{"formula": "Ca2MgIr4Sn3", "sg": "P-4m2", "xc": "r²SCAN", "ε″ (interband, 0.5 eV)": 69, "ε″ (interband, 0.75 eV)": 39, "ε″ (interband, 1 eV)": 33, "ε″ (interband, 1.25 eV)": 27, "ε″ (interband, 1.5 eV)": 21, "ε″ (interband, 2 eV)": 19}
{"formula": "ScZnGe2", "sg": "I4/mmm", "xc": "r²SCAN", "ε″ (interband, 0.5 eV)": 74, "ε″ (interband, 0.75 eV)": 55, "ε″ (interband, 1 eV)": 42, "ε″ (interband, 1.25 eV)": 29, "ε″ (interband, 1.5 eV)": 26, "ε″ (interband, 2 eV)": 25}
{"formula": "SrPdBr4", "sg": "I-4m2", "xc": "r²SCAN+rVV10", "Br quadrupolar coupling constant C_Q (absolute value) [MHz]": 270, "highest NQR transition frequency for Br [MHz]": 144}
{"formula": "Ta2Co2InSb", "sg": "I-42d", "xc": "r²SCAN", "elastic stiffness C11 [GPa]": 331, "elastic stiffness C12 [GPa]": 101, "elastic stiffness C13 [GPa]": 101, "elastic stiffness C33 [GPa]": 329, "elastic stiffness C44 [GPa]": 80.0, "elastic stiffness C66 [GPa]": 80.4}
{"formula": "SrGe(PO4)2", "sg": "C2/c", "xc": "r²SCAN", "hole mass 28° off the ab-plane normal [m0]": 1.4, "hole effective mass along b [m0]": 1.8, "m* of holes at 28° from the a-axis [m0]": 10}
{"formula": "CH5N5O", "sg": "Fdd2", "xc": "HSE", "calculated min. direct gap [eV]": 5.16, "calculated band gap with SOC [eV]": 5.16}
{"formula": "Mg2Pd2Ga", "sg": "C2/c", "xc": "r²SCAN", "Pd 4d partial density of states at the Fermi level per eV per Pd atom": 0.16, "Ga 4s partial density of states at the Fermi level per eV per Ga atom": 0.067, "Ga 4p partial density of states at the Fermi level per eV per Ga atom": 0.64}
{"formula": "CoU2S5", "sg": "C2/c", "xc": "r²SCAN", "elastic stiffness C46 [GPa]": 5.9}
{"formula": "RbC4N5", "sg": "P21/c", "xc": "r²SCAN", "valence-band separation E_v1 − E_v2 [eV]": 0.00}
{"formula": "Zr3Mn2Ga6", "sg": "Pmmn", "xc": "r²SCAN", "shear modulus [GPa]": 72.7, "modulus of elasticity [GPa]": 177, "Poisson ratio (ν)": 0.21, "volumetric mass density [g/cm³]": 7.13, "bulk modulus under hydrostatic loading [GPa]": 103, "A^U": 0.05}
{"formula": "HfZr5Ru6", "sg": "Immm", "xc": "r²SCAN", "mean Bader basin volume V_Bader of Hf [Å3]": 13.2, "mean Bader basin volume V_Bader of Zr [Å3]": 13.0, "mean Bader basin volume V_Bader of Ru [Å3]": 21.5}
{"formula": "CeFe4Al8", "sg": "I4/mmm", "xc": "r²SCAN", "ρ × λ (worst axis) [×10⁻¹⁶ Ω m²]": 24.7, "spin polarisation of the current [%]": -7}
{"formula": "Nb3SI4Br3", "sg": "P3m1", "xc": "r²SCAN+rVV10", "minimum niobium–sulfur bond distance d_min [Å]": 2.40, "minimum niobium–bromine bond distance d_min [Å]": 2.56, "minimum niobium–iodine bond distance d_min [Å]": 2.90}
{"formula": "Ac4PtSe3", "sg": "Cmmm", "xc": "r²SCAN+rVV10", "atomic volume [Å³/atom]": 32}
{"formula": "Cs3Ge2BO7", "sg": "C2/c", "xc": "r²SCAN", "E_f [eV per atom]": -2.1}
{"formula": "BaOsTeO6", "sg": "P312", "xc": "r²SCAN", "ΔE_hull [meV atom⁻¹]": 38, "crystal binding energy relative to isolated atoms [eV per atom]": 4.93, "volumetric mass density [g/cm³]": 6.50, "formation energy E_f calculated with spin–orbit coupling (SOC) [eV per atom]": -1.646}
{"formula": "SrPdSbO6", "sg": "P312", "xc": "r²SCAN", "mean Bader charge on strontium atoms [e]": 1.71, "mean Bader charge on palladium atoms [e]": 1.62, "mean Bader charge on antimony atoms [e]": 3.02, "mean Bader charge on oxygen atoms [e]": -1.06}
{"formula": "TaVSn", "sg": "I4mm", "case": "Mössbauer signal from 119Sn nuclei", "xc": "r²SCAN", "Sn isomer shift relative to CaSnO3 or SnO2 [mm/s]": 1.51, "tin quadrupole splitting Δ [mm/s]": 0.73, "Sn-site V_zz [×10²¹ V/m²]": -8.76, "η_Q(Sn)": 0.00}
{"formula": "V2MnCoIr2Al2", "sg": "P-4m2", "xc": "r²SCAN", "Mn quadrupolar coupling constant C_Q (absolute value) [MHz]": 4.52, "highest NQR transition frequency for Mn [MHz]": 1.36, "Co-site V_zz [×10²¹ V/m²]": -0.15, "η_Q(Co)": 0.00, "Co quadrupolar coupling constant C_Q (absolute value) [MHz]": 1.53, "highest NQR transition frequency for Co [MHz]": 0.328}
{"formula": "CeMnSi2", "sg": "Cmcm", "xc": "r²SCAN", "L*": 76, "CIE 1976 a* coordinate": 0.00, "color parameter b*": 1, "C* value in CIELAB color space": 1}
{"formula": "HfZr5Ga3", "sg": "P63/mcm", "xc": "r²SCAN", "mean Bader charge on hafnium atoms [e]": 0.51, "mean Bader charge on zirconium atoms [e]": 0.83, "mean Bader charge on gallium atoms [e]": -1.55}
{"formula": "Er6NiI10", "sg": "P-1", "xc": "r²SCAN+rVV10", "n-type DOS effective mass [m0]": 1.3, "effective density of states in the conduction band at 300 K [cm^-3]": 3.5e+19, "CB1–CB2 separation [eV]": 0.07, "hole effective mass [m0]": 1.6, "effective hole mass for density of states calculations [m0]": 2.1, "effective density of states at the valence band edge at 300 K [cm^-3]": 7.6e+19}
{"formula": "(NH3)2·H2O", "sg": "P2_1/c", "xc": "r²SCAN+rVV10", "valence-band separation E_v1 − E_v2 [eV]": 0.00}
{"formula": "Ba2InTaO6", "sg": "Fm-3m", "xc": "r²SCAN", "valence-band separation E_v1 − E_v2 [eV]": 0.00}
{"formula": "K3PmSm2O6", "sg": "C2/m", "xc": "r²SCAN", "remark": "4f levels left out", "calculated energy band gap [eV]": 4.2}
{"formula": "CHKN4O", "sg": "P21/c", "xc": "r²SCAN+rVV10", "electron effective mass along a direction 3° from [100] [m0]": 1.8, "electron mass parallel to the b-axis [m0]": 9.8, "electron effective mass at 3° from the normal to the ab plane [m0]": 20}
{"formula": "Ti2V2Pd", "sg": "I4/mmm", "xc": "r²SCAN", "closest V–V contact distance [Å]": 2.56, "minimum titanium–vanadium bond distance d_min [Å]": 2.68, "minimum titanium–palladium bond distance d_min [Å]": 2.74}
{"formula": "PdAu2Ga6", "sg": "Immm", "xc": "r²SCAN", "ε″ (interband, 0.5 eV)": 46, "ε″ (interband, 0.75 eV)": 38, "ε″ (interband, 1 eV)": 29, "ε″ (interband, 1.25 eV)": 20, "ε″ (interband, 1.5 eV)": 16, "ε″ (interband, 2 eV)": 15}
{"formula": "LaGe3", "sg": "P63/mmc", "xc": "r²SCAN", "Ge quadrupolar coupling constant C_Q (absolute value) [MHz]": 32.1, "highest NQR transition frequency for Ge [MHz]": 4.91}
{"formula": "CaFeP", "sg": "P4/nmm", "xc": "r²SCAN+rVV10", "minimum iron–phosphorus bond distance d_min [Å]": 2.46, "minimum calcium–phosphorus bond distance d_min [Å]": 2.86}
{"formula": "C10H9N3O3", "sg": "P-1", "xc": "r²SCAN+rVV10", "valence-band separation E_v1 − E_v2 [eV]": 0.02}
{"formula": "La3CuGe2", "sg": "Pnma", "xc": "r²SCAN", "La 5d partial density of states at the Fermi level per eV per La atom": 0.59, "La 4f partial density of states at the Fermi level per eV per La atom": 0.054, "Cu 3d partial density of states at the Fermi level per eV per Cu atom": 0.064, "Ge 4s partial density of states at the Fermi level per eV per Ge atom": 0.008, "Ge 4p partial density of states at the Fermi level per eV per Ge atom": 0.13}